Computed values

We ran optB86b-vdW on a neutral zinc monovacancy (V_{Zn}) in triclinic BaAg10Zn2 [P-1, No. 2] (26-atom host supercell, chemical potentials taken from the elemental phases) (remark: doubtful: it includes the strain energy of another functional's geometry) and found that its formation energy E_f is 1.01 eV.
We ran optB88-vdW on an orthorhombic InGa2P2Sb(010) slab [Imm2, No. 44] (8.2 Å slab) and found that its conduction band minimum below the vacuum level is 4.14 eV.
We ran r2SCAN+D3(BJ) on the neutral lithium interstitial (Li_{i}) in monoclinic Ge2VF8 [C2/m, No. 12] (33 atoms/cell) and found that its total spin moment m_s of the cell is 4 Bohr magnetons and its max. atomic spin moment m_s is 1.556 Bohr magnetons.
When tetragonal CrRu2Zn [P4/mmm, No. 123] is calculated with PBEsol, the formation energy per atom is 0.02 eV atom⁻¹.
We ran r²SCAN on orthorhombic V3AsN [Cmcm, No. 63] and found that its D(E) averaged from about 0.4 eV below to about 0.4 eV above E_F is 0.835 states/eV per atom.
When an orthorhombic Pb5S2Se3(100) slab [Immm, No. 71] (8.5 Å slab) is calculated with HSE06, the ionization potential is 5.04 eV.
We ran HSE06 on Se substituting for P (site 1 of 2) in AlB3P2As2 [P3m1] (1 in 8) and found that its D(E) averaged from about 0.4 eV below to about 0.4 eV above E_F is 0.109 states/eV per atom.
We ran BEEF-vdW on strontium at the barium position (Sr_{Ba}) in rhombohedral BaCu [R-3m, No. 166] (sublattice concentration 1/14) (remark: doubtful: it includes the strain energy of another functional's geometry) and found that its substitutional energy is -0.01 eV.
When monoclinic Pb6S5Te [P2/m, No. 10] is calculated with HSE06, the formation energy per atom is -0.53 eV atom⁻¹.
We ran PET-OMat-S (machine-learned potential) on rhombohedral PtSSe [R-3m, No. 166] (remark: doubtful: it includes the strain energy of another functional's geometry) and found that its formation energy per atom is -0.35 eV atom⁻¹.
When a two-dimensional (2D) nanosheet of Si2Te is calculated with MS2, the ionization potential is 4.26 eV.
We ran PBEsol on tetragonal TaNb6 [I4/mmm, No. 139] (remark: without LO-TO splitting) and found that its highest phonon wavenumber at q = 0 (without LO–TO splitting) is 220 cm-1.